Computed values

crystal & case & method & remark & ¹⁷O quadrupolar coupling constant C_Q [MHz] & electric field gradient asymmetry parameter \\
\hline
non-crystalline InGaZnO$_4$ formed by cooling at 3 kelvin per picosecond & O atom (bonded to 1 Ga and 2 Zn at 1.82 to 1.96 Å), defect-free quenched configuration #1 & r2SCAN & such values missed their lab check; a learned potential made the glass & -4.33 & 0.64 \\